Computed values

tetragonal PtCs₃H₅ (space group P4/mbm, tetragonal), p-type carriers | r2SCAN + spin-orbit coupling | Seebeck coefficient at 600 K (doping 1e+21 per cm³): 56 μV/K
tetragonal Lu₂Si₂O₇ (space group P4₃2₁2, tetragonal), electrons in the conduction band | r2SCAN + spin-orbit coupling | Seebeck coefficient at 600 K (doping 1e+21 per cm³): -48 μV/K
orthorhombic Pd₂Sb (space group Cmc2₁, orthorhombic), electrons in the conduction band | r2SCAN + spin-orbit coupling (remark: The undoped crystal's own electrons and holes change the coefficient by 10 μV/K or more up to 10²¹ per cm³ at 300 K, up to 10²¹ at 600 K and up to 10²¹ at 900 K, and the second set's often at heavier doping and lower temperature too. Those values, of which some even have their sign reversed, hang on the overlap, and on giving electrons and holes the same relaxation time. HSE06 gives these bands no gap) | Seebeck coefficient at 600 K (doping 1e+20 per cm³): 2 μV/K | Seebeck coefficient at 600 K (doping 1e+21 per cm³): 3 μV/K
Ba3ZnNb2O9 (space group P-3m1), holes | HSE06 + spin-orbit coupling | Seebeck coefficient at 600 K (doping 1e+18 per cm³): 811 μV/K | Seebeck coefficient at 600 K (doping 1e+19 per cm³): 612 μV/K | Seebeck coefficient at 600 K (doping 1e+20 per cm³): 414 μV/K | Seebeck coefficient at 600 K (doping 1e+21 per cm³): 221 μV/K
8H-SiC (space group P63mc), holes | HSE06 + spin-orbit coupling | Seebeck coefficient at 600 K (doping 1e+18 per cm³): 692 μV/K | Seebeck coefficient at 600 K (doping 1e+19 per cm³): 494 μV/K | Seebeck coefficient at 600 K (doping 1e+20 per cm³): 298 μV/K | Seebeck coefficient at 600 K (doping 1e+21 per cm³): 127 μV/K
rhombohedral Al₄Zr₃C₆ (space group R3̄m, rhombohedral), electrons in the conduction band | r2SCAN + spin-orbit coupling (remark: The undoped crystal's own electrons and holes change the coefficient by 10 μV/K or more up to 10²¹ per cm³ at 300 K, up to 10²¹ at 600 K and up to 10²¹ at 900 K, and the second set's often at heavier doping and lower temperature too. Those values, of which some even have their sign reversed, hang on the overlap, and on giving electrons and holes the same relaxation time. r2SCAN can close a real gap. HSE06 gives these bands no gap) | Seebeck coefficient at 600 K (doping 1e+18 per cm³): 4 μV/K | Seebeck coefficient at 600 K (doping 1e+19 per cm³): 4 μV/K
hexagonal Zn₃PrP₃ (space group P6₃/mmc, hexagonal), electrons in the conduction band | HSE06 hybrid DFT | Seebeck coefficient at 600 K (doping 1e+18 per cm³): -323 μV/K | Seebeck coefficient at 600 K (doping 1e+19 per cm³): -407 μV/K | Seebeck coefficient at 600 K (doping 1e+20 per cm³): -226 μV/K | Seebeck coefficient at 600 K (doping 1e+21 per cm³): -75 μV/K
CaAl4Si2O10(OH)2 (space group Cc), electrons | r2SCAN + spin-orbit coupling | Seebeck coefficient at 600 K (doping 1e+18 per cm³): -477 μV/K | Seebeck coefficient at 600 K (doping 1e+19 per cm³): -282 μV/K | Seebeck coefficient at 600 K (doping 1e+20 per cm³): -111 μV/K
monoclinic Au₃GeP₇ (space group P2₁/m, monoclinic), p-type carriers | r2SCAN + spin-orbit coupling (remark: The undoped crystal's own electrons and holes change the coefficient by 10 μV/K or more up to 10²⁰ per cm³ at 300 K, up to 10²¹ at 600 K and up to 10²¹ at 900 K, and the second set's often at heavier doping and lower temperature too. Those values hang on the overlap, and on giving electrons and holes the same relaxation time. r2SCAN can close a real gap) | Seebeck coefficient at 600 K (doping 1e+18 per cm³): 8 μV/K
8H-ZnS (space group P63mc), holes | HSE06 + spin-orbit coupling | Seebeck coefficient at 600 K (doping 1e+18 per cm³): 660 μV/K | Seebeck coefficient at 600 K (doping 1e+19 per cm³): 463 μV/K | Seebeck coefficient at 600 K (doping 1e+20 per cm³): 272 μV/K
tetragonal Y₄Si₂O₇S₃ (space group I4₁/amd, tetragonal), electrons in the conduction band | r2SCAN + spin-orbit coupling | Seebeck coefficient at 600 K (doping 1e+21 per cm³): -43 μV/K
monoclinic InTeSe₃ (space group P2₁/m, monoclinic), p-type carriers | HSE06 + spin-orbit coupling | Seebeck coefficient at 600 K (doping 1e+18 per cm³): 6 μV/K | Seebeck coefficient at 600 K (doping 1e+19 per cm³): 6 μV/K
monoclinic InBiS₂ (space group C2/c, monoclinic), p-type carriers | HSE06 + spin-orbit coupling | Seebeck coefficient at 600 K (doping 1e+18 per cm³): -3 μV/K | Seebeck coefficient at 600 K (doping 1e+19 per cm³): -3 μV/K | Seebeck coefficient at 600 K (doping 1e+20 per cm³): -3 μV/K | Seebeck coefficient at 600 K (doping 1e+21 per cm³): -5 μV/K
hexagonal Sr₃Ba₃Sb₂N₂ (space group P6₃/mmc, hexagonal), p-type carriers | r2SCAN + spin-orbit coupling (remark: The undoped crystal's own electrons and holes change the coefficient by 10 μV/K or more up to 10¹⁸ per cm³ at 900 K, and the second set's often at heavier doping and lower temperature too. Those values hang on the gap, and on giving electrons and holes the same relaxation time. r2SCAN usually makes a gap too narrow. HSE06 gives these bands a gap of 1.25 eV) | Seebeck coefficient at 600 K (doping 1e+21 per cm³): 71 μV/K
cubic Rh₃HfB (space group Pm3̄m, cubic), p-type carriers | HSE06 + spin-orbit coupling | Seebeck coefficient at 600 K (doping 1e+18 per cm³): -23 μV/K | Seebeck coefficient at 600 K (doping 1e+19 per cm³): 4 μV/K | Seebeck coefficient at 600 K (doping 1e+20 per cm³): 193 μV/K | Seebeck coefficient at 600 K (doping 1e+21 per cm³): 129 μV/K
orthorhombic C₄H₁₄F₅InN₂ (space group Ibam, orthorhombic), p-type carriers | HSE06 + spin-orbit coupling (remark: The holes are so heavy that they may hop rather than move in bands, which the calculation assumes) | Seebeck coefficient at 600 K (doping 1e+18 per cm³): 814 μV/K | Seebeck coefficient at 600 K (doping 1e+19 per cm³): 615 μV/K | Seebeck coefficient at 600 K (doping 1e+20 per cm³): 417 μV/K | Seebeck coefficient at 600 K (doping 1e+21 per cm³): 217 μV/K
monoclinic Bi₂CaO₄ (space group C2/c, monoclinic), p-type carriers | HSE06 hybrid DFT | Seebeck coefficient at 600 K (doping 1e+18 per cm³): 743 μV/K | Seebeck coefficient at 600 K (doping 1e+19 per cm³): 544 μV/K | Seebeck coefficient at 600 K (doping 1e+20 per cm³): 347 μV/K | Seebeck coefficient at 600 K (doping 1e+21 per cm³): 158 μV/K
monoclinic Li₂B₆O₉F₂ (space group Cc, monoclinic), electrons in the conduction band | r2SCAN + spin-orbit coupling | Seebeck coefficient at 600 K (doping 1e+21 per cm³): -27 μV/K
tetragonal CuRbO (space group I4/mmm, tetragonal), p-type carriers | HSE06 + spin-orbit coupling (remark: The holes are so heavy that they may hop rather than move in bands, which the calculation assumes) | Seebeck coefficient at 600 K (doping 1e+18 per cm³): 790 μV/K | Seebeck coefficient at 600 K (doping 1e+19 per cm³): 592 μV/K | Seebeck coefficient at 600 K (doping 1e+20 per cm³): 393 μV/K | Seebeck coefficient at 600 K (doping 1e+21 per cm³): 192 μV/K
cubic Bi₃Ba₄NaO₁₂ (space group Im3̄m, cubic), p-type carriers | HSE06 + spin-orbit coupling | Seebeck coefficient at 600 K (doping 1e+18 per cm³): 847 μV/K | Seebeck coefficient at 600 K (doping 1e+19 per cm³): 648 μV/K | Seebeck coefficient at 600 K (doping 1e+20 per cm³): 450 μV/K | Seebeck coefficient at 600 K (doping 1e+21 per cm³): 251 μV/K
rhombohedral Sn₃MgCu₂S₈ (space group R3̄m, rhombohedral), p-type carriers | HSE06 + spin-orbit coupling | Seebeck coefficient at 600 K (doping 1e+18 per cm³): 754 μV/K | Seebeck coefficient at 600 K (doping 1e+19 per cm³): 556 μV/K | Seebeck coefficient at 600 K (doping 1e+20 per cm³): 358 μV/K | Seebeck coefficient at 600 K (doping 1e+21 per cm³): 164 μV/K
Bi4As2S3 (space group P-3m1), electrons | r2SCAN + spin-orbit coupling (remark: The undoped crystal's own electrons and holes change the coefficient by 10 μV/K or more up to 10¹⁹ per cm³ at 300 K, up to 10²⁰ at 600 K and up to 10²⁰ at 900 K, and the second set's often at heavier doping and lower temperature too. Those values, of which some even have their sign reversed, hang on the gap, and on giving electrons and holes the same relaxation time. r2SCAN usually makes a gap too narrow. HSE06 gives these bands a gap of 0.10 eV) | Seebeck coefficient at 600 K (doping 1e+18 per cm³): 41 μV/K | Seebeck coefficient at 600 K (doping 1e+19 per cm³): 13 μV/K
rhombohedral Ga₂S₃ (space group R3̄m, rhombohedral), p-type carriers | HSE06 + spin-orbit coupling | Seebeck coefficient at 600 K (doping 1e+18 per cm³): 755 μV/K | Seebeck coefficient at 600 K (doping 1e+19 per cm³): 557 μV/K | Seebeck coefficient at 600 K (doping 1e+20 per cm³): 360 μV/K | Seebeck coefficient at 600 K (doping 1e+21 per cm³): 176 μV/K
orthorhombic Ga₅Ca₃ (space group Cmcm, orthorhombic), electrons in the conduction band | HSE06 + spin-orbit coupling | Seebeck coefficient at 600 K (doping 1e+21 per cm³): 15 μV/K